Calculated properties

formula, symmetry, system, functional, remark, result
hydroxylated α-Al2O3 (0001) facet with bridge-bonded OH at a surface concentration of 15.3/nm², -, "N atom (in a molecule with no bond to the surface; bonded to 2 C and Si; one of 2 alike) of intact adsorbed SiH2(NEt2)2, adsorbate coverage of 0.73 per nm²", r²SCAN on r²SCAN+rVV10 geometries, -, "Bader charge of N (ground state) -1.56 e; Bader charge of N (with the core hole, counting its charge) -1.34 e; adsorbate's gain of Bader electrons with the core hole (which overstates the charge transfer) 0.06"
glassy GeS2, -, "reaction Ge-S + HBr → Ge-Br + H-S of one molecule with one Ge-S bond, for one representative 2.27 Å Ge–S bond, attacked Ge coordinated by 4 S, leaving S by 2 Ge, Ge–S–Ge angle 82°", PBE0-D3(BJ) on r²SCAN+rVV10 geometries, a learned potential made the glass, "calculated gap of the cell at Γ (before the molecule comes) 3.00 eV; calculated gap of the cell at Γ (with the molecule beside it, before it reacts) 3.04 eV; calculated gap of the cell at Γ (at the transition state) 2.97 eV; calculated gap of the cell at Γ (in the product) 2.97 eV"
orthorhombic hafnium oxide (HfO2), Pca2_1, "carbon on the oxygen site (CO), at the O site with 4 Hf neighbors (average distance 2.18 Å), spin moment 1 μB in the -1 charge state and 0 μB in the -2 charge state", r²SCAN, such values missed their lab check, emission width at 0 K (electron capture at charge -1) 0.49 eV; emission width at 0 K (hole capture at charge -2) 0.47 eV
zinc-blende GaAs, F-43m, "As on Ga's site next to Te on As's site, in its lowest form at each charge", HSE06, -, "change in formation energy at a hydrostatic volume change of -1.5% (charge +1, Fermi level at the valence band top) 105 meV; change in formation energy at a hydrostatic volume change of +1.5% (charge +1, Fermi level at the valence band top) -104 meV; change in formation energy at -2% biaxial strain in the (001) plane in the most favourable orientation (charge +1, Fermi level at the valence band top) 235 meV; change in formation energy at +2% biaxial strain in the (001) plane in the most favourable orientation (charge +1, Fermi level at the valence band top) -29 meV; change in formation energy at -1% strain under uniaxial stress along [110] in the most favourable orientation (charge +1, Fermi level at the valence band top) 82 meV; change in formation energy at +1% strain under uniaxial stress along [110] in the most favourable orientation (charge +1, Fermi level at the valence band top) -23 meV"